Within HSE06, monoclinic Co2RhPd12 [C2/m, #12] (remark: doubtful: it includes the strain energy of another functional's geometry) is found to have a ΔH_mix relative to RhPd4 (R-3m) and CoPd4 (R-3m) of -37.15 meV/atom.